{"compound": "In2Ga3AlSb5As", "space_group": "Cm", "method": "PW91", "remark": "doubtful: it includes the strain energy of another functional's geometry", "excess enthalpy over a mechanical mixture of Cm In2Ga3AlAs6 and Cm In2Ga3AlSb6 [meV atom⁻¹]": 15.72}